Calculated properties

When ZnSiAs2 (R3m) is calculated with vdW-DF-cx, the electronic DOS in a window of about ±0.2 eV centered on the Fermi energy is 0.130 states/eV per atom.

We ran optB86b-vdW on Pd$_{5}$PtAg$_{2}$ (P2/m) and found that its electronic DOS in a window of about ±0.2 eV centered on the Fermi energy is 1.466 states/eV per atom.

When DySc4 (I4/mmm) is calculated with PBEsol+SOC, the electronic DOS in a window of about ±0.2 eV centered on the Fermi energy is 2.407 states/eV per atom, the max. atomic spin moment m$_{s}$ is 4.570 μB and the largest orbital moment magnitude on any atom is 2.979 μB.

When chalcopyrite CuBSe$_{2}$ (I-42d) ((100) biaxial strain, ε = -4.5%) is calculated with HISS+SOC, the volume per atom is 16.0 A^3/atom.

When ordered Be$_{2}$Si$_{0.5}$Ge$_{0.5}$ (R-3m) is calculated with PBEsol, the volume per atom is 12.4 A^3/atom.

When ordered Mg$_{0.25}$Zn$_{0.5}$Cd$_{0.25}$S$_{0.75}$Se$_{0.25}$ (Cm) is calculated with r2SCAN+D4 (remark: doubtful: it includes the strain energy of another functional's geometry), the mixing enthalpy with respect to Cm MgCd$_{3}$S$_{3}$Se and Cm MgZn$_{3}$S$_{3}$Se is 11.56 meV atom⁻¹.

When Nb2V3Ni (R-3m) is calculated with PET-OMat-S (machine-learned potential), the incompressibility is 169 GPa.

When Cs2MgICl3 (Immm) is calculated with r2SCAN, the hole eff. mass (directional harmonic avg.) is 1.327 m_e and the maximum phonon frequency at Γ (simulation cell) is 246.0 cm^-1.